Simulation summary

Calculations on gaseous Al(C2H5)Cl2 (10 Pa in 100 Pa of N2) with unimolecular rate theory on CCSD(T)//PBE0-D3(BJ) (remark: the same calculation in ωB97M-V missed its lab check on main-group rates) yield a log10 of the summed rate of all one-step unimolecular decomposition pathways in s⁻¹ at 100 °C of -10.1, a log10 of the summed rate of all one-step unimolecular decomposition pathways in s⁻¹ at 200 °C of -5.3, a log10 of the summed rate of all one-step unimolecular decomposition pathways in s⁻¹ at 300 °C of -2.2, a log10 of the summed rate of all one-step unimolecular decomposition pathways in s⁻¹ at 400 °C of 0.0 and a T at which k<sub>uni</sub>,tot = 0.01 s⁻¹ (one-step decomposition) of 305 °C.